Relaxed structures from a DFT study of randomly placed Sn atoms on Al sites in CuAl2 (I4/mcm); 6.2 per 100 lattice sites, or 9% of the Al sites

They can include metastable forms, forms that only their symmetry keeps from distorting, and reference structures, such as a clean host or a free molecule. Many lattices were held, and may come from another functional. Learned potentials proposed many of the starting structures, and made any amorphous part.

A periodic cell (127 Al, 70 Cu and 13 Sn atoms), relaxed in PBEsol with the lattice free:
210
Lattice="-12.102 -6.0503 4.8946 -6.0754 12.1515 -4.8919 -3.01 -9.0987 -12.2277" pbc="T T T"
Cu -9.055 3.108 -15.916
Al -8.009 -1.066 -14.651
Sn -9.945 0.915 -14.689
Cu -12.141 0.028 -13.465
Cu -9.063 3.1 -13.462
Cu -9.088 -3.006 -13.445
Al -14.211 -5.079 -12.262
Al -11.149 -3.913 -12.263
Al -13.101 -1.99 -12.285
Al -14.188 1.001 -12.265
Al -3.976 -7.021 -12.213
Al -7.977 -4.958 -12.219
Al -17.209 -3.952 -12.218
Al -5.1 -4.005 -12.187
Al -7.042 -2.06 -12.2
Al -19.107 -2.027 -12.214
Al -10.045 -0.978 -12.22
Al -16.107 -0.913 -12.226
Al -8.1 0.997 -12.202
Al -11.174 2.123 -12.215
Cu -9.057 -9.126 -10.982
Cu -12.125 -6.075 -10.986
Cu -6.047 -6.071 -10.989
Cu -18.171 -6.021 -10.995
Cu -15.182 -2.97 -11.024
Cu -9.088 -3.048 -10.994
Cu -12.117 0.02 -11.046
Cu -6.102 0.018 -10.989
Cu -9.077 3.049 -11.044
Al -9.998 0.94 -9.927
Al -13.11 2.062 -9.887
Al -11.119 4.04 -9.883
Al -10.034 -11.159 -9.768
Al -7.002 -10.032 -9.766
Al -17.23 -8.126 -9.798
Al -5.066 -8.102 -9.781
Al -14.156 -7.042 -9.79
Al -16.124 -5.054 -9.831
Al -3.993 -5.113 -9.776
Al -7.022 -4.021 -9.76
Al -19.072 -3.919 -9.793
Sn -12.989 -3.88 -9.804
Al -17.198 -1.996 -9.794
Al -11.023 -1.943 -9.81
Al -8.105 -0.992 -9.771
Al -14.239 -0.892 -9.824
Al -16.141 0.997 -9.809
Al -7.001 2.089 -9.805
Al -8.127 5.141 -9.844
Al -13.072 -10.067 -9.725
Al -11.155 -8.159 -9.73
Al -8.053 -7.059 -9.722
Al -9.982 -5.114 -9.709
Al -5.116 -2.113 -9.739
Cu -9.074 -9.092 -8.561
Cu -6.031 -6.059 -8.555
Cu -18.208 -6.003 -8.562
Cu -15.199 -3.002 -8.565
Cu -9.066 -3.038 -8.555
Cu -18.182 0.038 -8.578
Cu -12.18 -0.046 -8.623
Cu -6.053 -0.014 -8.573
Cu -15.205 3.013 -8.604
Cu -9.022 3.089 -8.623
Cu -6.075 6.111 -8.603
Cu -12.082 -12.11 -8.532
Cu -15.107 -9.126 -8.53
Cu -12.082 -6.105 -8.537
Al -8.111 0.947 -7.466
Al -3.97 -7.024 -7.369
Al -8.096 -5.113 -7.35
Al -2.054 -5.107 -7.361
Al -14.107 -5.025 -7.356
Al -6.985 -2.115 -7.389
Al -19.139 -2.01 -7.364
Al -13.12 -2.019 -7.357
Al -16.16 -0.964 -7.359
Al -10.097 -1.027 -7.38
Al -3.988 -1.017 -7.375
Al -14.269 0.92 -7.386
Sn -11.087 1.994 -7.42
Al -17.234 2.091 -7.364
Al -5.085 2.069 -7.393
Sn -13.131 4.05 -7.386
Al -7.01 4.065 -7.422
Al -9.953 5.204 -7.412
Al -8.08 7.111 -7.363
Al -14.152 -11.172 -7.309
Al -11.113 -10.072 -7.329
Al -13.027 -8.172 -7.315
Al -7.007 -8.134 -7.346
Sn -16.047 -6.965 -7.318
Al -10.02 -7.032 -7.344
Al -11.096 -4.014 -7.319
Al -5.067 -4.018 -7.338
Al -17.251 -3.937 -7.34
Cu -5.964 -0.024 -6.153
Cu -12.098 -12.114 -6.11
Cu -15.108 -9.145 -6.083
Cu -9.075 -9.097 -6.14
Cu -12.09 -6.119 -6.118
Cu -6.033 -6.08 -6.142
Cu -9.082 -3.1 -6.118
Cu -3.004 -3.052 -6.136
Cu -15.204 -3.022 -6.141
Cu -18.19 0.034 -6.147
Cu -12.17 -0.04 -6.105
Cu -15.207 3.028 -6.112
Cu -9.029 3.102 -6.14
Cu -6.065 6.106 -6.145
Cu -12.128 6.195 -6.101
Cu -9.085 9.153 -6.119
Al -8.117 -7.025 -4.993
Al -7.04 8.143 -4.95
Al -14.154 -13.058 -4.9
Al -13.047 -10.054 -4.886
Al -11.129 -8.134 -4.903
Al -10.004 -5.159 -4.883
Al -16.124 -5.075 -4.855
Al -3.961 -5.098 -4.946
Al -6.998 -4.047 -4.945
Sn -13.012 -3.933 -4.867
Al -5.025 -2.09 -4.942
Al -17.222 -2.022 -4.934
Al -11.083 -1.984 -4.888
Al -2.033 -1.016 -4.897
Al -14.263 -0.931 -4.947
Sn -8.179 -0.887 -4.943
Al -3.919 0.932 -4.898
Al -16.176 1.012 -4.945
Al -13.211 1.976 -4.891
Al -19.13 2.105 -4.926
Sn -6.879 2.21 -4.901
Al -17.223 4.03 -4.879
Al -4.957 4.196 -4.876
Al -8.135 5.211 -4.912
Al -10.061 7.104 -4.867
Al -14.151 -7.065 -4.828
Al -10.151 1.037 -4.79
Sn -11.208 3.999 -4.792
Al -14.239 5.176 -4.81
Cu -15.125 -9.11 -3.668
Cu -6.001 -6.025 -3.703
Cu -9.123 -3.098 -3.658
Cu -15.172 -2.989 -3.664
Cu -2.998 -3.027 -3.688
Cu -5.957 0.017 -3.656
Cu -15.172 3.117 -3.67
Cu -6.086 6.117 -3.673
Cu -9.121 9.126 -3.682
Cu -12.088 -6.114 -3.644
Cu -12.109 -0.01 -3.649
Cu -9.056 3.05 -3.612
Cu -3.063 3.053 -3.632
Cu -12.149 6.159 -3.621
Al -4.897 -4.124 -2.471
Al -16.24 -1.042 -2.493
Al -3.914 -0.948 -2.457
Al -17.261 2.147 -2.472
Al -8.15 7.039 -2.468
Al -13.066 -8.148 -2.439
Al -10.078 -7.059 -2.443
Al -14.226 -5.144 -2.424
Al -8.159 -5.132 -2.43
Al -11.088 -4.043 -2.425
Sn -6.901 -2.202 -2.384
Al -13.067 -2.048 -2.425
Al -0.97 -2.041 -2.444
Al -10.124 -1.005 -2.378
Sn -14.293 0.916 -2.397
Al -8.195 0.949 -2.36
Al -2.057 0.976 -2.386
Al -5.032 2.075 -2.421
Al -13.112 4.059 -2.379
Al -7.028 4.088 -2.448
Al -4.015 5.109 -2.414
Al -16.115 5.152 -2.434
Al -10.049 5.17 -2.357
Al -14.205 7.075 -2.391
Al -11.173 8.187 -2.448
Al -11.157 2.061 -2.34
Cu -12.092 -6.1 -1.218
Cu -15.171 -2.991 -1.227
Cu -9.121 -3.047 -1.173
Cu -12.121 -0.002 -1.151
Cu -6.005 0.008 -1.212
Cu -3.021 3.035 -1.193
Cu -15.174 3.117 -1.198
Cu -9.133 3.093 -1.196
Cu -12.133 6.113 -1.205
Al -10.023 -5.098 0.044
Sn -12.984 -3.898 0.018
Al -2.053 -0.943 -0.039
Al -3.942 0.948 0.037
Al -10.09 0.984 0.041
Al -16.172 1.054 0.024
Sn -6.926 2.183 0.024
Al -17.199 4.058 -0.042
Al -7.034 -3.99 0.098
Al -5.05 -2.046 0.057
Al -11.039 -1.936 0.074
Al -14.223 -0.908 0.107
Al -8.156 -0.939 0.073
Al -13.084 2.112 0.088
Cu -12.08 -6.082 1.251
Cu -9.085 -3.024 1.269
Cu -12.145 0.015 1.276
Al -11.116 -3.977 2.526
Al -13.081 -2.038 2.537
Cu -12.091 -6.035 3.677

A periodic cell (127 Al, 70 Cu and 13 Sn atoms), relaxed in PBEsol with the lattice free:
210
Lattice="-2.992 -3.0736 -12.3342 -3.0011 -15.1185 2.4071 -15.0899 3.0561 2.5029" pbc="T T T"
Cu -5.949 -6.083 -11.095
Cu -8.986 -3.087 -11.105
Cu -2.991 -3.074 -11.108
Al -6.994 -16.184 -9.927
Al -8.044 -13.12 -9.941
Al -6.973 -10.124 -9.875
Al -5.021 -8.172 -9.901
Al -10.074 -5.06 -9.863
Al -3.934 -5.119 -9.866
Al -13.124 -4.136 -9.876
Al -6.948 -4.006 -9.859
Al -5.058 -2.119 -9.854
Al -9.936 -11.231 -9.841
Al -11.024 -8.06 -9.845
Sn -8.108 -7.009 -9.829
Sn -11.162 -2.154 -9.843
Al -14.145 -0.944 -9.836
Cu -9.047 -15.167 -8.672
Cu -5.971 -12.123 -8.672
Cu -3.011 -3.054 -8.659
Cu -12.01 -12.174 -8.629
Cu -9.051 -9.17 -8.612
Cu -15.051 -9.034 -8.627
Cu -18.07 -6.067 -8.636
Cu -12.043 -6.074 -8.623
Cu -5.965 -6.071 -8.629
Cu -8.977 -3.085 -8.615
Cu -15.052 -3.011 -8.625
Al -20.155 -11.191 -7.457
Al -3.988 -7.085 -7.479
Al -16.005 -6.959 -7.459
Al -5.056 -4.016 -7.458
Al -11.061 -16.119 -7.433
Sn -6.879 -14.278 -7.422
Al -19.058 -14.157 -7.448
Al -12.992 -14.167 -7.416
Al -16.028 -13.103 -7.422
Al -9.983 -13.088 -7.417
Al -14.089 -11.194 -7.357
Al -8.042 -11.15 -7.408
Al -11.051 -10.087 -7.351
Al -5.034 -10.089 -7.428
Sn -17.202 -9.974 -7.417
Al -6.94 -8.191 -7.368
Al -12.972 -8.112 -7.382
Al -19.148 -7.999 -7.39
Al -8.072 -5.105 -7.359
Al -14.055 -5.027 -7.414
Al -17.113 -3.998 -7.422
Al -11.077 -4.027 -7.356
Al -6.979 -2.079 -7.392
Al -16.033 -0.981 -7.398
Al -9.969 -0.957 -7.365
Al -10.022 -7.063 -7.343
Al -13.031 -2.064 -7.35
Cu -9.057 -15.165 -6.19
Cu -15.072 -15.1 -6.191
Cu -18.088 -12.144 -6.183
Cu -12.023 -12.125 -6.184
Cu -5.996 -12.086 -6.179
Cu -15.021 -9.116 -6.166
Cu -9.017 -9.105 -6.172
Cu -18.061 -6.07 -6.173
Cu -6.017 -6.099 -6.201
Cu -12.022 -6.041 -6.159
Cu -2.994 -3.053 -6.206
Cu -15.071 -3.03 -6.167
Cu -9.036 -3.027 -6.177
Cu -12.049 -0.008 -6.169
Al -6.971 -16.133 -4.963
Al -17.111 -14.172 -4.967
Al -11.058 -14.147 -4.973
Al -20.01 -13.194 -4.978
Al -14.063 -13.089 -4.977
Al -12.972 -10.071 -4.96
Al -5.102 -8.176 -4.98
Al -8.059 -7.073 -5.006
Al -10.004 -5.092 -4.982
Al -16.124 -4.989 -4.995
Al -4.123 -4.955 -4.992
Al -6.979 -4.012 -5.035
Al -5.064 -2.069 -5.023
Al -17.133 -2.037 -5.002
Al -11.089 -2.03 -4.958
Al -14.103 -0.984 -4.976
Al -8.11 -0.932 -4.999
Al -16.054 0.965 -4.96
Al -5.036 -14.157 -4.934
Al -8.102 -13.044 -4.948
Al -15.995 -11.18 -4.913
Al -3.976 -11.153 -4.943
Al -9.996 -11.127 -4.941
Al -7.006 -10.087 -4.948
Al -19.029 -10.04 -4.887
Al -17.126 -8.108 -4.892
Al -11.054 -8.126 -4.937
Sn -14.172 -6.938 -4.892
Al -12.98 -3.95 -4.922
Cu -9.026 -15.127 -3.758
Cu -18.073 -12.095 -3.729
Cu -12.027 -12.106 -3.739
Cu -6.03 -12.096 -3.737
Cu -15.066 -9.135 -3.697
Cu -9.013 -9.091 -3.713
Cu -3.028 -9.133 -3.712
Cu -18.105 -6.109 -3.712
Cu -5.992 -6.097 -3.738
Cu -11.992 -6.029 -3.677
Cu -15.021 -3.016 -3.716
Cu -9.117 -3 -3.747
Cu -2.991 -3.008 -3.738
Cu -12.035 0.003 -3.724
Al -5.085 -16.063 -2.619
Al -7.008 -14.096 -2.566
Al -15.987 -13.053 -2.606
Al -13.01 -14.129 -2.528
Al -10 -13.041 -2.521
Al -3.988 -13.047 -2.536
Al -14.035 -11.112 -2.525
Al -8.063 -11.12 -2.479
Al -11.056 -10.064 -2.506
Al -5.047 -10.084 -2.493
Al -17.142 -10.006 -2.534
Al -6.961 -8.175 -2.485
Al -10.127 -7.179 -2.465
Al -4.107 -7.175 -2.461
Sn -8.187 -5.21 -2.5
Al -11.148 -3.968 -2.475
Sn -17.229 -3.931 -2.499
Al -13.001 -2.053 -2.471
Sn -6.939 -2.1 -2.494
Al -16.122 -1.033 -2.523
Al -10.032 -0.946 -2.482
Sn -3.848 -0.822 -2.482
Al -12.973 -8.141 -2.429
Al -16.056 -7.036 -2.407
Sn -2.095 -5.15 -2.409
Al -14.069 -5.064 -2.399
Al -4.993 -4.094 -2.436
Sn -14.198 0.891 -2.432
Cu -9.061 -15.027 -1.32
Cu -18.12 -12.058 -1.296
Cu -12.035 -12.07 -1.275
Cu -6.035 -12.088 -1.271
Cu -3.005 -9.08 -1.257
Cu -15.033 -9.031 -1.26
Cu -9.018 -9.079 -1.242
Cu -5.992 -6.083 -1.211
Cu -12.038 -6.049 -1.221
Cu -14.994 -3.005 -1.222
Cu -9.127 -2.997 -1.231
Cu -3.019 -2.999 -1.178
Cu -12.028 0.012 -1.211
Cu -6.058 0.098 -1.207
Al -4.917 -13.98 -0.052
Al -13.963 -13.157 -0.065
Al -11.097 -14.102 -0.046
Al -8.104 -12.969 -0.044
Sn -15.94 -11.182 -0.018
Al -10.03 -11.088 -0.031
Al -3.989 -11.111 -0.043
Al -12.971 -10.014 -0.018
Al -6.976 -10.045 -0.026
Al -17.13 -8.082 0.002
Al -11.081 -8.111 -0.018
Al -5.044 -8.129 0.018
Al -8.051 -7.068 -0.011
Al -2.027 -7.071 0.002
Al -14.075 -7.022 -0.021
Al -15.989 -5.135 0.049
Al -3.971 -5.123 0.05
Al -10.052 -5.04 0.008
Al -12.994 -3.973 0.01
Al -7.024 -4.023 0.02
Al -11.107 -2.022 -0.006
Al -5.067 -2.045 0.044
Al -8.123 -0.95 -0.016
Al -10.045 1.02 -0.006
Al -0.908 -3.964 0.054
Al -14.049 -0.984 0.067
Al -2.029 -0.949 0.07
Al -15.998 0.968 0.12
Cu -18.158 -12.053 1.228
Cu -12.051 -12.065 1.203
Cu -6.034 -12.087 1.201
Cu -9.007 -9.121 1.217
Cu -2.995 -9.106 1.207
Cu -15.052 -9.009 1.225
Cu -6.067 -6.118 1.242
Cu -12.109 -6.015 1.231
Cu -9.051 -3.021 1.226
Cu -15.023 -3.03 1.259
Cu -12.049 0.041 1.255
Al -9.981 -12.999 2.394
Al -13.004 -8.12 2.427
Al -16.071 -7.003 2.411
Al -14.119 -5.043 2.431
Al -6.987 -14.107 2.47
Al -16.007 -13.024 2.526
Al -14.065 -11.085 2.474
Al -8.048 -11.107 2.453
Al -17.158 -9.976 2.474
Al -11.076 -10.05 2.456
Sn -9.944 -6.955 2.466
Al -11.136 -3.91 2.474
Al -13.04 -1.995 2.496
Al -14.102 1.015 2.501
Cu -18.086 -12.071 3.675
Cu -12.065 -12.042 3.661
Cu -15.096 -9.085 3.66

A periodic cell (127 Al, 70 Cu and 13 Sn atoms), relaxed in PBEsol with the lattice free:
210
Lattice="12.1708 -6.0779 -0.0013 -3.0092 -9.0473 12.2561 -3.0064 -9.0468 -12.2554" pbc="T T T"
Cu -2.95 -9.006 -11.036
Al 7.128 -14.09 -9.756
Al 4.057 -13.026 -9.774
Al 2.115 -11.143 -9.816
Al -0.924 -10.027 -9.848
Cu 3.08 -15.078 -8.569
Cu 9.16 -15.113 -8.609
Cu 0.051 -12.099 -8.606
Cu 6.115 -12.067 -8.573
Cu 3.06 -9.071 -8.596
Al 1.008 -10.048 -7.45
Al 7.079 -15.983 -7.387
Al -0.863 -14.182 -7.382
Al 5.138 -14.116 -7.368
Al 2.105 -13.049 -7.361
Al 8.195 -13.035 -7.372
Al 4.041 -11.139 -7.389
Al -1.9 -10.988 -7.417
Al 7.07 -10.007 -7.378
Al -0.965 -8.082 -7.446
Cu 9.167 -15.104 -6.16
Cu 0.046 -12.095 -6.158
Cu 6.129 -12.073 -6.157
Cu 3.092 -9.076 -6.184
Cu 0.009 -5.989 -6.165
Cu 6.135 -18.065 -6.144
Cu 3.089 -15.103 -6.133
Al 0.974 -14.19 -4.98
Al 7.115 -14.131 -4.974
Al 4.088 -13.069 -4.975
Al 2.138 -11.166 -5.003
Al 8.192 -11.112 -5.019
Al -1.063 -10.144 -4.952
Al 5.13 -10.022 -5.009
Sn 0.892 -8.2 -4.968
Al 7.085 -8.079 -4.99
Al 4.071 -7 -4.992
Al -2.057 -6.947 -4.984
Al -0.961 -3.949 -4.96
Al 7.128 -20.22 -4.94
Al 1.972 -17.068 -4.923
Al 8.171 -17.123 -4.917
Al -0.928 -16.105 -4.888
Al 5.208 -15.992 -4.931
Al -1.984 -13.081 -4.915
Cu 6.22 -18.149 -3.674
Cu -2.935 -15.089 -3.692
Cu 3.092 -15.148 -3.711
Cu 0.046 -12.09 -3.71
Cu 6.065 -12.11 -3.727
Cu 3.124 -9.123 -3.715
Cu -2.992 -9.018 -3.706
Cu 9.19 -9.046 -3.718
Cu -0.027 -5.969 -3.698
Sn -5.09 -16.017 -2.46
Al 5.163 -14.17 -2.465
Sn 2.162 -13.034 -2.501
Al 4.11 -11.065 -2.505
Al 10.268 -11.002 -2.458
Sn 7.012 -9.919 -2.476
Al 11.231 -8.145 -2.507
Al 5.068 -7.993 -2.483
Al 8.154 -6.968 -2.538
Al 4.191 -4.947 -2.463
Al 5.121 -20.172 -2.389
Al 1.986 -19.231 -2.417
Al -1.976 -17.176 -2.445
Sn 3.994 -17.242 -2.366
Al 0.973 -16.108 -2.414
Al 7.083 -16.061 -2.422
Al -0.915 -14.211 -2.434
Al -4.026 -13.107 -2.444
Sn 8.271 -12.971 -2.445
Sn -2.096 -11.165 -2.404
Al 0.988 -10.005 -2.433
Al -0.944 -8.075 -2.387
Sn 2.183 -6.873 -2.434
Al 0.987 -3.922 -2.449
Cu 3.128 -21.153 -1.21
Cu 0.056 -18.157 -1.202
Cu 6.191 -18.164 -1.18
Cu -2.947 -15.084 -1.195
Cu 3.041 -15.123 -1.158
Cu 9.149 -15.116 -1.155
Cu -0.003 -12.145 -1.171
Cu 6.053 -12.104 -1.196
Cu 3.109 -9.064 -1.226
Cu 9.181 -9.102 -1.221
Cu -0.004 -6.002 -1.199
Cu 6.114 -6.048 -1.237
Cu 3.066 -3.045 -1.235
Al 1.043 -20.184 0.047
Al -1.987 -19.094 -0.007
Al -3.897 -17.184 0.045
Al -0.969 -16.131 0.018
Al 5.121 -10.014 0.035
Al 7.058 -8.06 0.007
Al 4.079 -6.993 0.043
Sn 10.014 -6.899 -0.014
Al 2.106 -5.063 0.043
Al 8.03 -4.964 0.009
Al -0.922 -3.977 0.039
Al 5.125 -3.996 0.019
Al 1.031 -2.068 -0.01
Al 5.19 -22.046 0.065
Al 7.154 -20.155 0.086
Al 4.075 -19.109 0.095
Al 2.079 -17.192 0.083
Al 8.168 -17.182 0.096
Al 5.169 -16.069 0.092
Al 0.933 -14.247 0.089
Al 7.083 -14.186 0.068
Al 4.17 -13.196 0.052
Al -2.053 -13.063 0.089
Sn 2.18 -11.208 0.1
Al 8.239 -11.185 0.069
Al -0.939 -9.991 0.099
Al 0.991 -8.092 0.054
Al -1.983 -7.019 0.081
Cu 0.037 -18.133 1.239
Cu -2.987 -15.108 1.245
Cu 6.105 -12.134 1.239
Cu 9.184 -9.101 1.233
Cu 0.054 -6.04 1.24
Cu 6.114 -6.041 1.243
Cu 3.081 -3.027 1.21
Cu 3.107 -21.139 1.251
Cu 6.117 -18.124 1.266
Cu 3.065 -15.125 1.262
Cu 9.153 -15.133 1.268
Cu -0.023 -12.109 1.276
Cu 3.07 -9.014 1.259
Al -5.058 -16.007 2.437
Al 10.143 -11.191 2.425
Al 11.259 -8.12 2.417
Al 4.043 -5.078 2.445
Al 1.037 -3.988 2.404
Al 5.172 -20.185 2.488
Al 2.109 -19.086 2.464
Al -2.014 -17.158 2.463
Al 4.049 -17.182 2.471
Al 1.002 -16.069 2.47
Al 7.09 -16.074 2.499
Al -0.933 -14.159 2.484
Al 5.136 -14.182 2.498
Al 2.068 -13.101 2.521
Al 8.187 -13.099 2.474
Al -3.974 -13.022 2.483
Al 4.009 -11.178 2.53
Al -2.045 -11.119 2.48
Al 0.956 -9.986 2.531
Sn 6.983 -9.944 2.491
Al -0.958 -8.098 2.481
Al 5.016 -7.987 2.479
Al 2.106 -6.993 2.467
Al 8.174 -6.933 2.505
Cu 6.13 -18.128 3.683
Cu -2.993 -15.084 3.67
Cu 3.074 -15.126 3.682
Cu 6.097 -12.157 3.693
Cu 0.027 -12.08 3.692
Cu -3.007 -9.07 3.692
Cu 3.047 -9.08 3.689
Cu 9.158 -9.017 3.672
Cu 0.059 -6.091 3.667
Al -0.895 -16.017 4.838
Al 7.115 -20.178 4.877
Al 2.121 -17.165 4.867
Al 8.195 -17.193 4.904
Al 5.157 -16.062 4.876
Al 7.106 -14.186 4.891
Al 1.018 -14.129 4.908
Al 4.018 -13.053 4.898
Al -2.032 -13.008 4.881
Al 8.23 -11.234 4.878
Al 2.083 -11.136 4.901
Al 5.049 -10.06 4.914
Al -0.945 -10.027 4.9
Al 1.008 -8.124 4.903
Al 7.065 -8.048 4.903
Al -2.011 -7.047 4.909
Al 4.035 -7.033 4.902
Sn -0.851 -3.904 4.889
Cu 6.131 -18.11 6.104
Cu 3.095 -15.097 6.093
Cu 6.074 -12.164 6.1
Cu 0.035 -12.062 6.119
Cu -2.998 -9.071 6.117
Cu 3.036 -9.091 6.136
Cu 0.059 -6.109 6.13
Al 7.09 -16.058 7.316
Al 5.137 -14.164 7.32
Al -0.924 -14.091 7.283
Al 2.077 -13.068 7.307
Al 8.158 -13.114 7.284
Al 3.984 -11.186 7.337
Al -2.008 -11.117 7.335
Sn 6.991 -9.991 7.277
Al -0.909 -8.16 7.305
Al 1.012 -10.048 7.364
Cu 3.089 -15.094 8.536
Cu -3.018 -9.11 8.543
Cu 0.041 -12.09 8.565
Cu 6.107 -12.141 8.577
Cu 3.064 -9.113 8.589
Al 7.087 -14.153 9.74
Al 4.061 -13.055 9.78
Al 2.101 -11.144 9.805
Al -0.911 -10.051 9.786
Cu -2.96 -9.099 11.02
